{"compound": "Sc2SeO6", "space_group": "P212121", "method": "r2SCAN meta-GGA", "bulk modulus [GPa]": 168}
{"compound": "ZrNb2C2", "space_group": "R-3m", "system": "spin-orbit: if heavy", "method": "r2SCAN meta-GGA", "resistivity at 300 K of a square wire 8 nm wide in r2SCAN, with any correction for spin-orbit coupling [μΩ cm]": 42.0}
{"compound": "Mo2O3", "space_group": "R-3c", "method": "r2SCAN meta-GGA", "net moment [μB per atom]": 0.00}
{"compound": "Sr3SnN3", "space_group": "No. 148", "method": "r2SCAN meta-GGA", "density [g/cm³]": 4.79, "energy above competing phases [meV/atom]": 33, "cohesive energy [eV/atom]": 3.96}
{"compound": "Sm3Mg4Ga4", "space_group": "No. 71", "method": "r2SCAN meta-GGA", "shear modulus [GPa]": 47, "Young's modulus [GPa]": 112}
{"compound": "ordered Mg0.5Hg0.5Te", "space_group": "No. 115", "method": "r2SCAN+rVV10", "Debye mean of the sound speeds [km/s]": 1.66, "highest sound speed in any direction [km/s]": 3.35, "lowest sound speed in any direction [km/s]": 1.13, "acoustic impedance of a polycrystal [MRayl]": 18.4, "least lattice thermal conductivity at 300 K by Cahill's model [W/(m K)]": 0.32}
{"compound": "TiNbO4", "space_group": "No. 65", "method": "r2SCAN meta-GGA", "density [g/cm³]": 5.08, "energy above competing phases [meV/atom]": 20, "cohesive energy [eV/atom]": 6.79, "states at Fermi level [per eV per atom]": 0.36}
{"compound": "NaP5", "space_group": "No. 62", "method": "phonons at Γ and the response to a field (r2SCAN)", "polar phonon's effective energy [meV]": 10}